Calculated properties

| Crystal | Space group | System | measured | Theory | Result |
|---|---|---|---|---|---|
| Cu | Fm-3m | - | electron–phonon coupling constant 0.08 (femtosecond pump-probe reflectivity) | r2SCAN | electron-phonon coupling constant λ 0.126; electrons' mean free path at 300 K 40.50 nm |
| YV₂Sn₂ | I4/mmm | - | - | r2SCAN | volume 20.8 Å³/atom |
| TlAuI₂ | C2/m | +0.5% uniaxial strain parallel to [001] | - | PBEsol | volume 39.0 Å³/atom |
| SrPdAuSiGe | C2 | - | - | LDA | volume 19.0 Å³/atom |